Simulation summary

MACE-MPA-0 (machine-learned potential) run on monoclinic Al8N4P2SbAs in Pm finished: Debye temperature from elastic constants = 445.0 K
DFT (LDA) run on triclinic ordered GaSe0.375S0.625 in P1, neutral Ga monovacancy (V_Ga) (site 2 of 8), 32-atom supercell (remark: doubtful) finished: total spin magnetic moment of the cell = 0.254 Bohr magnetons, maximum local spin moment = 0.040 Bohr magnetons
DFT-r2SCAN run on monoclinic ordered InAs0.5Sb0.5 in Cm, Ga substitutional on In (Ga_In) (site 6 of 8), 1/24 substitution finished: computed gap between the highest occupied and lowest unoccupied levels = 0.000 eV
DFT-r2SCAN run on monoclinic Na2TiNi2S4 in C2/m, (010)-oriented surface, d_slab = 5.2 Å finished: IP = 4.26 eV
optB88-vdW run on tetragonal Hf4NbVGe4 in P4/m (remark: doubtful: it includes the strain energy of another functional's geometry) finished: formation energy per atom = -0.54 eV/atom
DFT-r2SCAN run on monoclinic Ba3Pd2Zn4 in C2/m, (001)-oriented surface, d_slab = 8.8 Å finished: E_vac − E_F = 2.66 eV
DFT-HSE06 run on ZrIn2 in I41/amd, (001) surface, 20.3 Å film finished: computed E_g = 0.00 eV
r2SCAN+D3(BJ) run on triclinic Cu3Nb2O8 in P-1, (001)-oriented surface, d_slab = 11.5 Å (remark: not the ground state; doubtful: it includes the strain energy of another functional's geometry) finished: γ_surf = 1.24 J/m2
PET-MAD-S 1.6 (machine-learned potential) run on orthorhombic Ga2AlP2Sb in Imm2 finished: bulk modulus B_0 = 67 GPa
DFT-r2SCAN run on monoclinic Mg2Co2Ge in C2/m, As substitutional on Ge (As_Ge), 1/6 substitution (remark: doubtful) finished: DOS within ~0.4 eV of E_F = 0.513 states/eV per atom, near-E_F spin polarization = 1.46 %, total spin magnetic moment of the cell = 6.613 Bohr magnetons, maximum local spin moment = 1.271 Bohr magnetons
r2SCAN+SOC run on trigonal YScAu2Ga2 in P-3m1, (11-20)-oriented surface, d_slab = 4.4 Å finished: computed E_g = 0.00 eV
HISS run on tetragonal HfTaSi in P4/nmm, (100)-oriented surface, d_slab = 9.5 Å (remark: doubtful: it includes the strain energy of another functional's geometry) finished: γ_surf = 2.82 J/m2
r2SCAN+rVV10 run on ScGeSe3 in Cmc21, sheet, 1 layer (remark: doubtful) finished: E_vac − E_F = 5.76 eV
DFT-HSE06 run on filled skutterudite BaPt4Ge12, Ag substitutional on Pt (Ag_Pt), 1/8 substitution finished: energy of substitution = 2.06 eV
PET-OMat-S (machine-learned potential) run on CoAu2CuSn4 in P3m1 finished: bulk modulus B_0 = 83 GPa
DFT-PBEsol run on tetragonal NbNiCuAl in I-4m2 finished: bulk modulus B_0 = 184 GPa
PBEsol+SOC run on orthorhombic URh2B2C in Fmmm finished: DOS within ~0.4 eV of E_F = 0.914 states/eV per atom, maximum local spin moment = 1.425 Bohr magnetons, largest orbital moment magnitude on any atom = 2.074 Bohr magnetons
DFT (LDA) run on orthorhombic La3Ni2Si3 in Cmcm, (001)-oriented surface, d_slab = 7.6 Å finished: DOS within ~0.2 eV of E_F = 1.338 states/eV per atom
vdW-DF2 run on Nb4GaGe in P4/mcc, (101) surface, 10.0 Å film finished: DOS within ~0.2 eV of E_F = 0.854 states/eV per atom
DFT-r2SCAN run on Ti2NbSn in Ama2 finished: computed E_g = 0.00 eV
optB86b-vdW run on GeGaSbSe in P3m1 (remark: doubtful: it relaxed to a cell whose proportions differ from the given one's by over 8%) finished: computed lowest direct band-gap energy E_dir = 0.470 eV
BEEF-vdW run on monoclinic ordered Sn0.1875Ge0.8125 in Cm finished: DOS within ~0.4 eV of E_F = 0.110 states/eV per atom
vdW-DF3-opt2 run on MgPd3Au3 in P63/m, (0001) surface, 9.3 Å film finished: E_vac − E_F = 5.28 eV
DFT-PBEsol run on monoclinic Sn3Ge8Si in Cm, neutral Sn self-interstitial (Sn_i), 36-atom supercell, referenced to the pure elements (remark: doubtful) finished: E_form = 2.05 eV